{"compound": "monoclinic hafnium oxide", "system": "complex of hafnium-site tin and hafnium-site calcium (Sn_Hf–Ca_Hf), charge -2, atom: Ca with 7 O at 2.21 to 2.43 Å, part of the defect", "method": "r2SCAN ΔSCF", "remark": "such values missed their lab check, which had only other elements", "Ca 2p core-level binding energy shift relative to substitutional Ca on the Hf site in charge state -2 [eV]": 0.10, "Ca 2p BE shift due to initial-state effects, relative to the Ca-on-Hf defect at q = -2 [eV]": 0.10, "final-state contribution to the Ca 2p core-level shift relative to Ca on the Hf site in charge state -2 [eV]": 0.00}